tetragonal Br4 Cs2 I2 V1 [I4/mmm] was studied in r2SCAN-L (remark: doubtful: it includes the strain energy of another functional's geometry), where its energy of formation equals -1.5 eV per atom.
Within r²SCAN, trigonal Ag1 Br6 Cu1 [P312] is found to have an energy of formation of -0.2 eV per atom.
Within rMS-RPBEl, cubic Ta1 Ti2 [Fd-3m] is found to have an energy of formation of 0.2 eV per atom.
monoclinic Ag1 Au2 Ca1 In3 Y2 [Cm] was studied in PET-MAD-S 1.6 (machine-learned potential), where its energy of formation equals -0.7 eV per atom.
La2PbSnO6 [R3] was studied in vdW-DF-C09 (remark: doubtful: it includes the strain energy of another functional's geometry), where its energy of formation equals -2.7 eV per atom.
Within PBEsol, IrPt6Ag3 [P3m1] is found to have an energy of formation of 0.1 eV per atom.
Within r²SCAN, orthorhombic Bi2 Cs2 Pd1 [Cmcm] is found to have an energy of formation of -0.5 eV per atom.
Within HSE06, tetragonal Ge1 Ir1 Nb1 [P-42m] is found to have an energy of formation of -0.5 eV per atom.
Within GAM, HfTiMoPd [P4mm] is found to have an energy of formation of -0.3 eV per atom.
åkermanite (Ca2MgSi2O7) was studied in PBEsol, where its energy of formation equals -3.1 eV per atom. Measurements on it find a formation enthalpy of -3864.8 kJ/mol (akermanite, 298.15 K).
rhombohedral Be4 Na1 P3 [R-3m] was studied in HSE06 (remark: doubtful: it includes the strain energy of another functional's geometry), where its energy of formation equals -0.4 eV per atom.
Cd4S3Te [Cmmm] was studied in SCAN (remark: doubtful: it includes the strain energy of another functional's geometry), where its energy of formation equals -0.5 eV per atom.
tetragonal Ga1 P1 Pd5 [P4/mmm] was studied in AM05, where its energy of formation equals -0.6 eV per atom.
Within PET-OMat-S (machine-learned potential), rhombohedral Al1 Gd1 H6 [R-3m] is found to have an energy of formation of -0.3 eV per atom.
Within r²SCAN, trigonal F6 In1 Mn1 V1 [P312] is found to have an energy of formation of -2.8 eV per atom.
monoclinic Ge4 Ni1 Pt3 Zr4 [Pm] was studied in r²SCAN, where its energy of formation equals -1.0 eV per atom.
hexagonal Al2 Ir3 Sr1 [P6/mmm] was studied in PBEsol, where its energy of formation equals -0.6 eV per atom.
Ru2CoSi [F-43m] was studied in LDA (remark: doubtful: it includes the strain energy of another functional's geometry), where its energy of formation equals 0.1 eV per atom.
CoNi2Al3 [P4/mmm] was studied in LDA (remark: doubtful: it includes the strain energy of another functional's geometry), where its energy of formation equals -0.7 eV per atom.
Within r²SCAN, monoclinic As3 Sn1 Zn2 [Cm] is found to have an energy of formation of -0.2 eV per atom.
hexagonal Cu1 Fe1 Ge2 La2 [P-6m2] was studied in PBEsol, where its energy of formation equals -0.5 eV per atom.
Within r²SCAN, rhombohedral Au1 Sc1 Se2 [R-3m] is found to have an energy of formation of -1.0 eV per atom.
Within r²SCAN, orthorhombic Mo1 N6 Ti1 Zr4 [Amm2] is found to have an energy of formation of -1.6 eV per atom.
trigonal Al3 As1 In1 Sb3 [P3m1] was studied in vdW-DF (remark: doubtful: it includes the strain energy of another functional's geometry), where its energy of formation equals -0.3 eV per atom.
Within HSE06, Cu6MgGe [Cmmm] (Cmmm order) (remark: doubtful: it includes the strain energy of another functional's geometry) is found to have an energy of formation of 0.0 eV per atom.
Within PBEsol, monoclinic Ag1 Cu3 Si2 Te8 Zn2 [C2] is found to have an energy of formation of -0.1 eV per atom.
tetragonal Ba2 Cd1 F2 Se2 [P-4m2] was studied in WC, where its energy of formation equals -2.4 eV per atom.
Within HSE06, TiCrAs [P-62m] (remark: doubtful: it includes the strain energy of another functional's geometry) is found to have an energy of formation of -0.4 eV per atom.
Within LDA, tetragonal Ga5 Pt1 U1 [P4/mmm] is found to have an energy of formation of -0.4 eV per atom.
trigonal Se4 Te2 V2 Zr1 [P3m1] was studied in rev-vdW-DF2, where its energy of formation equals -0.7 eV per atom.
Within PBEsol, Ta2Fe3Co [P63/mmc] is found to have an energy of formation of -0.3 eV per atom.
triclinic Ag1 Ca1 Mg1 Sr1 [P-1] was studied in HSE06 (remark: doubtful: it includes the strain energy of another functional's geometry), where its energy of formation equals -0.1 eV per atom.